First-principles data

Within r2SCAN, Cs1 K1 Li2 Se4 Zr1 in No. 3 (-2% strain applied along the [100] axis) is found to have a lowest zone-centre optic mode frequency (negative when imaginary) of 26.30 cm-1, an average ε$_∞$ of 3.805 and a zero-frequency electronic refractive index (directional average) of 1.951.